Crystal  Case  Method  d_min(C_ads-Cu_surf) [angstrom]  Largest change in d(Zr–C) from the free to the adsorbed molecule [angstrom]  Largest change in d(C–H) from the free to the adsorbed molecule [angstrom]
Zr(MeCp)2Me(OMe) adsorbed on bare Cu(111)  molecular adsorption, coverage 0.67 nm⁻²  r²SCAN+rVV10  2.44  0.032  0.016